Calculated properties

Task: estimate the optB88-vdW result for AgCuCoSn (space group Pmmm) (+4.5% shear strain between [010] and [100]).
Answer: lowest optical phonon frequency at Γ (imaginary shown as negative) 52.56 1/cm

Task: estimate the DFT (r2SCAN) result for lithium sulfide (space group P6₃/mmc).
Answer: polycrystalline transverse sound velocity 3.934 km s⁻¹ and Debye temperature from elastic wave velocities 517.8 K